According to PBEsol, BaLaZn2Si2 (space group P-3m1) (-1% biaxial strain in the (0001) plane) has an electronic density of states near the Fermi level (within about 0.2 eV) of 0.630 states/eV per atom, a ΔE vs. the undeformed cell of 2.250 meV/atom and a ⟨σ∥⟩ (tension positive) of -1.555 GPa. According to r2SCAN+D3(BJ), As5P3 (space group P3m1) (+2% uniaxial strain along [11-20]) has an electronic density of states near the Fermi level (within about 0.2 eV) of 0.124 states/eV per atom, a ΔE vs. the undeformed cell of 3.428 meV/atom and a tension-positive uniaxial stress of 2.299 GPa. At the HSE06 level, Hf3ZrB2S2 (space group P3m1, #156) shows an electronic density of states near the Fermi level (within about 0.2 eV) of 0.310 states/eV per atom. According to HSE06, SnCuGe (space group F-43m, #216) (remark: doubtful) has an electronic density of states near the Fermi level (within about 0.2 eV) of 0.463 states/eV per atom and a mean carrier speed at the Fermi energy of 10.78 10⁵ m/s. At the HSE06 level, L10 NiPd (space group P4/mmm) shows an electronic density of states near the Fermi level (within about 0.2 eV) of 0.377 states/eV per atom, a spin polarisation of the electronic states near the Fermi level of -53.63 % and a largest local magnetic moment (spin contribution) of 1.323 μB. According to MS-PBEl, LaY2In (space group Pmm2, #25) has an electronic density of states near the Fermi level (within about 0.2 eV) of 1.349 states/eV per atom and a mean carrier speed at the Fermi energy of 2.392 10⁵ m/s. According to r2SCAN, TiTa3 (space group Cmcm, #63) has an electronic density of states near the Fermi level (within about 0.2 eV) of 1.520 states/eV per atom. At the HSE06 level, Ba2TaSnO6 (space group P4/mmm, #123) shows an electronic density of states near the Fermi level (within about 0.2 eV) of 0.076 states/eV per atom. At the r2SCAN level, ZrIn2Ga (space group I4/mmm, #139) (at 1.5 GPa) shows an electronic density of states near the Fermi level (within about 0.2 eV) of 0.274 states/eV per atom and a mean carrier speed at the Fermi energy of 7.972 10⁵ m/s. According to r2SCAN, WRu3Al2 (space group P4/mmm, #123) (+1% biaxial strain in the (100) plane) has an electronic density of states near the Fermi level (within about 0.2 eV) of 0.497 states/eV per atom and a ⟨σ∥⟩ (tension positive) of 3.825 GPa. According to HSE12s, Au2AgZn (space group P4/mmm) has an electronic density of states near the Fermi level (within about 0.2 eV) of 0.235 states/eV per atom and a mean carrier speed at the Fermi energy of 12.80 10⁵ m/s. According to PBEsol, Co4Rh (space group I4/m) (-1% biaxial strain in the (001) plane) has an electronic density of states near the Fermi level (within about 0.2 eV) of 1.298 states/eV per atom, a spin polarisation of the electronic states near the Fermi level of -48.24 % and a largest local magnetic moment (spin contribution) of 1.746 μB.